DFT results

At the LAK on r2SCAN geometries level, a Zn atom (bonded to 4 O; 3.76 Å from the defect) at an O vacancy holding one H (charge +1; as H on metal; the missing O was bonded to 1 In, 1 Ga and 2 Zn; nearest metals Ga at 1.9 Å, Zn at 2.1 Å, Zn at 2.5 Å, In at 2.6 Å and Ga at 3.5 Å) in InGaZnO4 (amorphous, quench rate = 3 K/ps) (remark: such values missed their lab check; a learned potential made the glass) shows a C_Q (e²qQ/h) of ⁶⁷Zn of 28.0 MHz.